Ga6Hf10N in P-31m was studied in r²SCAN (remark: metallic, and in good metals electrons carry most of the heat), where its bulk over shear modulus equals 1.83, its longitudinal sound speed equals 4.47 km/s, its transverse sound speed equals 2.52 km/s, its mean sound speed equals 2.80 km/s, its Debye temperature equals 317 K and its minimum lattice thermal conductivity equals 0.77 W/(m K).

Ca3Rh2Sr2 in C2/m was studied in r²SCAN, where its unscreened plasma energy of free electrons equals 3.02 eV, its least unscreened plasma energy over polarisations equals 2.80 eV, its lowest plasmon equals 5.95 eV, its plasmonic quality −ε1/ε2 at 633 nm equals 0.18, its sunlight absorbed by an opaque piece equals 46 % and its daylight through a 10 nm film equals 35 %.

S12Sb5Ta2 in C2/m was studied in r2SCAN+rVV10, where its volume equals 24 Å³/atom.

GeYZn in P63/mmc was studied in r²SCAN, where its formation energy equals -0.7 eV/atom.